Calculated properties

With GGA-PBEsol, we obtain for the (001) surface of bridgmanite (MgSiO3) [Pnma] (9.5 Å film) (remark: doubtful: it includes the strain energy of another functional's geometry) a surface formation energy of 1.7 J/m².
With PET-OMAD-S (machine-learned potential), we obtain for the (100) BeCdSn2P4 surface [No. 82] (11.3 Å film) a surface formation energy of 0.8 J/m².
Calculations on the (001) lithium scandate surface [No. 92] (9.9 Å film) with rigid-ion Morse (force field) yield a surface formation energy of 1.3 J/m².
Calculations on the (001) Hf2ZrCN2 surface [No. 139] (6.9 Å film) with PBE+rVV10L (remark: doubtful: it includes the strain energy of another functional's geometry) yield a surface formation energy of 1.6 J/m².
With GGA-PBEsol, we obtain for the (010) antimony phosphate surface [No. 11] (10.9 Å film) a surface formation energy of 0.2 J/m².
Calculations on the (100) surface of CaN2 [I4/mmm] (3.5 Å film) with GGA-PBEsol yield a surface formation energy of 0.6 J/m².
With LDA, we obtain for the (110) LaNi2SiGe surface [No. 107] (6.2 Å film) (remark: doubtful: it includes the strain energy of another functional's geometry) a surface formation energy of 1.6 J/m².
Calculations on the (11-20) surface of γ-MoC [P-6m2] (8.7 Å film) with MACE-MPA-0 (machine-learned potential) yield a surface formation energy of 3.2 J/m².
With GGA-PBEsol, we obtain for the (11-20) surface of HgCdSTe [R3m] (6.6 Å film) a surface formation energy of 0.2 J/m².
Calculations on the (001) surface of AlCu [Pmmn] (5.2 Å film) with PET-OMat-S (machine-learned potential) yield a surface formation energy of 1.2 J/m².
With PET-MAD-S 1.6 (machine-learned potential), we obtain for the (110) body-centered cubic tantalum surface (11.6 Å film) a surface formation energy of 2.5 J/m². When Ta (Im-3m) is measured, the mean surface energy is 2.5 J/m² (at the melting point).
Calculations on the (010) WTiO4 surface [No. 65] (6.9 Å film) with LDA (remark: doubtful: it includes the strain energy of another functional's geometry) yield a surface formation energy of 1.1 J/m².
Calculations on the (101) Zr2Au surface [No. 139] (9.4 Å film) with MACE-MPA-0 (machine-learned potential) yield a surface formation energy of 1.7 J/m².
With r²SCAN, we obtain for the (110) TiTaRu2 surface [No. 123] (6.5 Å film) a surface formation energy of 2.5 J/m².
With LDA, we obtain for the (101) LaRu2P2 surface [No. 139] (7.5 Å film) (remark: doubtful: it includes the strain energy of another functional's geometry) a surface formation energy of 1.9 J/m².
Calculations on the (100) AgCu2Al3 surface [No. 5] (4.5 Å film) with optB88-vdW (remark: doubtful: it includes the strain energy of another functional's geometry) yield a surface formation energy of 0.8 J/m².